DFT results

formula, space group, functional, remark, ω_max(Γ) [cm^-1]
Sr3Sn2O7, "Cmcm, #63", DFT (r2SCAN), has imaginary modes; without LO-TO splitting, 768
SnSeS, "P63mc, #186", r²SCAN+rVV10, without LO-TO splitting, 328
caesium guanidinate (CH4CsN3), "Pnma, #62", r²SCAN+rVV10, without LO-TO splitting, 3443
Rh3Te4, "C2/m, #12", DFT (r2SCAN), without LO-TO splitting, 193
Sr2BiScO6, P21/c, DFT (r2SCAN), without LO-TO splitting, 695
Na2DyMoO4(PO4), Ibca, DFT (r2SCAN), without LO-TO splitting, 1147
K2Sb(CO3)(PO4), "P21/m, #11", DFT (r2SCAN), without LO-TO splitting, 1679
Sr2CrVO6, Fm-3m, r²SCAN+U, without LO-TO splitting, 788
CaAg, "Cmcm, #63", DFT (r2SCAN), without LO-TO splitting, 178
iron mononitride (FeN), "F-43m, #216", PBEsol+U, without LO-TO splitting, 522
KNa2BO3, "Pmmn, #59", DFT (r2SCAN), without LO-TO splitting, 1255
ZnCr2SnO6, R3, r²SCAN+U, without LO-TO splitting, 660
Ba2Lu2O5, "Ima2, #46", DFT (r2SCAN), without LO-TO splitting, 654
sodium lithium carbonate (NaLiCO3), "P-62m, #189", DFT (r2SCAN), has imaginary modes; without LO-TO splitting, 1565
Cu2As2O7, C2/m, DFT (r2SCAN), has imaginary modes; without LO-TO splitting, 980
BiScSe3, "R3m, #160", r²SCAN+rVV10, without LO-TO splitting, 265
ScGe, Cmcm, DFT (r2SCAN), without LO-TO splitting, 268
Cs2HgI4, P21/m, r²SCAN+rVV10, without LO-TO splitting, 135
LiLa2RuO6, P21/c, DFT (r2SCAN), without LO-TO splitting, 684
thomsenolite (NaCaAlF6·H2O), -, DFT (r2SCAN), without LO-TO splitting, 3660
AgFe(SeO4)2, C2/m, r²SCAN+U, without LO-TO splitting, 948
SrAgRu2O8, "C2/m, #12", DFT (r2SCAN), has imaginary modes; without LO-TO splitting, 855
CoTaTe2, "P3m1, #156", r²SCAN+rVV10, without LO-TO splitting, 298
Bi3RuO7, "C2221, #20", DFT (r2SCAN), has imaginary modes; without LO-TO splitting, 712
NaMn3(HPO4)2(PO4), "C2/c, #15", r²SCAN+U, without LO-TO splitting, 2409
NiGeS, Pca21, DFT (r2SCAN), without LO-TO splitting, 380
Na2SrMg(PO4)2, "C2/c, #15", DFT (r2SCAN), without LO-TO splitting, 1176
Au(O2)F, "C2221, #20", r²SCAN+rVV10, has imaginary modes; without LO-TO splitting, 1096
La2Cu2O2TeSe, "P4mm, #99", DFT (r2SCAN), without LO-TO splitting, 426
Cs2H4TeO6, "C2/c, #15", r²SCAN+rVV10, has imaginary modes; without LO-TO splitting, 3225
Fe5Si3, P63/mcm, DFT (r2SCAN), has imaginary modes; without LO-TO splitting, 476
PtGeSe4, "C2/m, #12", r²SCAN+rVV10, without LO-TO splitting, 251